{"formula": "VTaO4", "sg": "#36", "xc": "DFT-PBEsol", "remark": "doubtful", "hole effective mass (harmonic mean over directions) [m0]": 7.167, "largest atomic spin magnetic moment [Bohr magnetons]": 1.394}
{"formula": "pyrochlore Y2Hf2O7", "sg": "Fd-3m", "case": "-1% uniaxial strain along [110]", "xc": "DFT-PBE", "remark": "doubtful: the differences between the cells may be largely numerical noise or rounding", "hole effective mass (harmonic mean over directions) [m0]": 0.776}
{"formula": "LaTaO4", "sg": "#36", "case": "+0.5% biaxial strain in the (001) plane", "xc": "DFT-PBE", "remark": "doubtful", "hole effective mass (harmonic mean over directions) [m0]": 2.381}
{"formula": "ScAlO3", "sg": "#161", "xc": "RPBE", "hole effective mass (harmonic mean over directions) [m0]": 1.143}
{"formula": "SiO2", "sg": "P6322", "xc": "DFT-PBE", "remark": "doubtful", "hole effective mass (harmonic mean over directions) [m0]": 1.723}
{"formula": "ZrWO5", "sg": "#6", "case": "-1% biaxial strain in the (001) plane", "xc": "DFT-PBEsol", "hole effective mass (harmonic mean over directions) [m0]": 1.909, "E_strained − E_unstrained [meV atom⁻¹]": 3.060, "avg. in-plane stress (+ = tension) [GPa]": -3.255}
{"formula": "CuGaCl4", "sg": "#10", "xc": "PBE+D3(BJ)", "remark": "doubtful", "hole effective mass (harmonic mean over directions) [m0]": 4.772}
{"formula": "Li4ZrS3O", "sg": "Cmc21", "case": "+0.8% uniaxial strain along [100]", "xc": "DFT-PBE", "hole effective mass (harmonic mean over directions) [m0]": 1.206, "E_strained − E_unstrained [meV atom⁻¹]": 0.140, "uniaxial stress (tension positive) [GPa]": 0.401}
{"formula": "Y2AlN3", "sg": "Immm", "xc": "optB88-vdW", "hole effective mass (harmonic mean over directions) [m0]": 0.438}
{"formula": "Bi2FeAlO6", "sg": "#146", "case": "+1.6% biaxial strain in the (11-20) plane", "xc": "revTPSS", "remark": "doubtful", "hole effective mass (harmonic mean over directions) [m0]": 2.279}
{"formula": "Pb2ZrSnO6", "sg": "#225", "xc": "DFT-PBEsol", "remark": "doubtful", "hole effective mass (harmonic mean over directions) [m0]": 0.768}
{"formula": "SrZrN2", "sg": "#129", "case": "at 20 GPa", "xc": "DFT (r2SCAN)", "hole effective mass (harmonic mean over directions) [m0]": 0.505}
{"formula": "Ba2PbSnF8", "sg": "P4mm", "xc": "GLLB-SC", "hole effective mass (harmonic mean over directions) [m0]": 1.748}
{"formula": "Mg3ZnS3Se", "sg": "#25", "xc": "DFT-PBEsol", "remark": "doubtful", "hole effective mass (harmonic mean over directions) [m0]": 0.597}
{"formula": "Sc2S2Se", "sg": "#164", "xc": "DFT (LDA)", "hole effective mass (harmonic mean over directions) [m0]": 1.244}
{"formula": "MgHgIn4S8", "sg": "#216", "case": "+3% biaxial strain in the (110) plane", "xc": "GLLB-SC", "hole effective mass (harmonic mean over directions) [m0]": 1.050}
{"formula": "Na2CoSnO4", "sg": "#12", "case": "+1% biaxial strain in the (001) plane", "xc": "DFT-PBE", "remark": "doubtful", "hole effective mass (harmonic mean over directions) [m0]": 6.995}
{"formula": "Sr3HfTi2O9", "sg": "P4/mmm", "case": "+1% biaxial strain in the (100) plane, other dimensions held", "xc": "DFT (r2SCAN)", "hole effective mass (harmonic mean over directions) [m0]": 1.445, "E_strained − E_unstrained [meV atom⁻¹]": 3.168, "avg. in-plane stress (+ = tension) [GPa]": 4.293}
{"formula": "LiNiO6Cl", "sg": "#149", "case": "+2% biaxial strain in the (11-20) plane, other dimensions held", "xc": "DFT-PBE", "hole effective mass (harmonic mean over directions) [m0]": 4.227, "E_strained − E_unstrained [meV atom⁻¹]": 3.599, "avg. in-plane stress (+ = tension) [GPa]": 3.344}
{"formula": "In2Sn2O7", "sg": "#227", "xc": "GLLB-SC", "hole effective mass (harmonic mean over directions) [m0]": 0.834}
{"formula": "YScGa4N6", "sg": "#8", "xc": "mBJ", "remark": "doubtful", "hole effective mass (harmonic mean over directions) [m0]": 1.524}
{"formula": "Al3P2As", "sg": "#21", "xc": "DFT-PBEsol", "hole effective mass (harmonic mean over directions) [m0]": 0.304, "relative energy vs. I-4m2 ordering [meV atom⁻¹]": -0.402}
{"formula": "Mg3Zn5S8", "sg": "#6", "case": "+2% biaxial strain in the (100) plane, other dimensions held", "xc": "DFT (r2SCAN)", "hole effective mass (harmonic mean over directions) [m0]": 0.598, "E_strained − E_unstrained [meV atom⁻¹]": 7.762, "avg. in-plane stress (+ = tension) [GPa]": 2.947}
{"formula": "NaZnCO3F", "sg": "#187", "case": "at 4 GPa", "xc": "DFT-PBE", "remark": "doubtful", "hole effective mass (harmonic mean over directions) [m0]": 2.401}